Calculated properties

We ran LDA on TiCdCu2S2Se2 (Fmm2) and found that its bulk modulus is 88 GPa.
We ran Stillinger-Weber (force field) on Cd2Zn2SSe2Te (P1) and found that its bulk modulus is 63 GPa.
When GeSi7C2 (R3m) is calculated with PET-MAD-S 1.6 (machine-learned potential), the bulk modulus is 109 GPa.
We ran PET-OMAD-S (machine-learned potential) on scheelite-type TcKO4 and found that its bulk modulus is 22 GPa.
We ran HSEsol on the Y-Ir-Al compound YIrAl (P-62m) and found that its bulk modulus is 135 GPa.
When Zn2SiO4 (I-42m) is calculated with PBEsol, the bulk modulus is 108 GPa.
When Sc6InBi2S3 (C2/m) is calculated with PBEsol, the bulk modulus is 81 GPa.
When Sr4As (strontium arsenide) (Pm-3m) is calculated with SevenNet-0 (machine-learned potential), the bulk modulus is 23 GPa.
When Zn2SrTeO6 (R-3) is calculated with HSE06, the bulk modulus is 104 GPa.
We ran PET-OMAD-S (machine-learned potential) on Al2STe2 (Imm2) and found that its bulk modulus is 25 GPa.
We ran rVV10 on Ta4Se3S5 (P3m1) and found that its bulk modulus is 45 GPa.
When SrMgSe2 (strontium magnesium selenide) (R3m) is calculated with PBEsol, the bulk modulus is 53 GPa.
When TaMo2SiC4 (P3m1) is calculated with PBEsol, the bulk modulus is 224 GPa.
We ran MACE-MPA-0 (machine-learned potential) on Ag6Si (C2/m) and found that its bulk modulus is 86 GPa.
We ran PBEsol on Ta3VRh4 (I4/mmm) and found that its bulk modulus is 259 GPa.
We ran MACE-MPA-0 (machine-learned potential) on Mg2RuIn (P63/mmc) and found that its bulk modulus is 71 GPa.